Computed values

r²SCAN+rVV10 with independent particles and HSE06's gap, at long wavelengths run on Ag2GeTe3 (#9), gap: HSE06, wavelength: 589, thickness: 500 finished: index of refraction n(λ → ∞) at the independent-particle level = 3.87, zero-frequency birefringence at the independent-particle level = 0.318